| compound | space group | functional | result |
|---|---|---|---|
| monoclinic Bi2IInS4 | C2/m | PBEsol | mean electron mass 0.35 electron masses |
| monoclinic C2NSi3W6 | P2 | PET-MAD-S 1.6 (machine-learned potential) | bulk modulus 273 GPa |